compound	system	theory	remark	O 1s BE shift (initial state only) vs. mean O BE of the defect-free film [eV]	ΔE$_B$(O 1s, initial state) with respect to the same site in the defect-free cell [eV]
low-density amorphous InGaZnO$_4$ (5.24 g/cm³)	O atom (bonded to 1 Ga and 2 Zn; 3.37 Å from the defect) at interstitial H (charge -1; as a hydroxyl; nearest metals Ga at 2.5 Å, Ga at 2.7 Å, In at 2.7 Å, Ga at 3.3 Å and Zn at 3.3 Å)	DFT (r2SCAN)	not checked against measurements; a learned potential made the glass; metals trap two of the electrons, and in HSE06 such forms are almost never as stable as charge +1; includes a lasting rearrangement of the glass; without the cell's charged background, about 0.2 eV higher per unit of positive charge; with the core hole its sign may differ	-0.07	-0.11